Si–H oxidation in SiH(SiH3)F–H (Si model cluster) by HO2⁻(aq), microsolvated by 3 additional H2O, c(etchant) = 1 mol/L, oxidation in multiple steps | LC-ωPBE-D3(BJ)/SMD//B3LYP-D4 (remark: this method missed its lab check; no saddle was found, so a constrained structure stands in for it) | Gibbs energy of the first transition state relative to the separated reactants (Si-O forms, 25 °C) 24.8 kJ/mol
m-ZrO2, N–Ca defect pair (NO–CaZr), ground-state structure at each charge state q | DD-r2SCAN (remark: not checked against measurements) | relaxation volume (charge +2, Fermi level at the valence band top) 14.8 Å³ | relaxation volume (charge +2, Fermi level at the conduction band bottom) 15.4 Å³